Calculated properties

Crystal	System	Functional	Remark	Result
third transition state in the aqueous cleavage of the Si-N bond of Si(CH3)2(NH2)-NHSiH3 (a cluster model of SiCN) by water (helped by H3PO4)	3 further explicit waters, etchant at 1 mol/L, associative path; at this point: Si-N breaks	ωB97M-V/SMD//B3LYP-D4	-	Si-N Wiberg bond order (bond to the leaving group) 0.16; intrinsic atomic orbital charge on the central Si 1.63 e; intrinsic atomic orbital charge on the leaving N -0.99 e
amorphous In-Ga-Zn oxide (In:Ga:Zn = 10:1:1)	In atom (bonded to 5 O; 3.97 Å from the defect) at an O vacancy (charge +2; the missing O was bonded to 2 In, 1 Ga and 1 Zn; nearest metals Zn at 1.9 Å, In at 2.3 Å, In at 2.5 Å, Ga at 2.5 Å and Ga at 3.6 Å)	DFT (r2SCAN)	such values missed their lab check, which had only other elements; a learned potential made the glass	quadrupole coupling C_Q of ¹¹⁵In 268 MHz; field-gradient asymmetry η 0.89